DFT results

crystal & space group & system & method & remark & result \\
\hline
HfTe & P4/nmm & - & HSE06+D3(BJ) & doubtful: it relaxed to a cell whose proportions differ from the given one's by over 8% & volume 22 Å³ per atom \\
In3Al2N2As3 & R3m & +1.2% biaxial strain in the (0001) plane & DFT-PBEsol & - & volume 21 Å³ per atom \\
AlTa3C4 & C2/m & on the lattice of ZrTa3C4 & DFT (r2SCAN) & - & mean nearest-neighbour distance 2.227 angstrom; ⟨d⟩ from the Al site to its 6 NNs 2.241 angstrom \\
Au₆Pd₂Sn₃Sb & Pmm2 & cell parameters taken from Ni₆Pd₂Sn₃Sb & DFT-PBEsol & - & mean nearest-neighbour distance 2.540 angstrom; ⟨d⟩ from the Au site to its 10 NNs 2.554 angstrom \\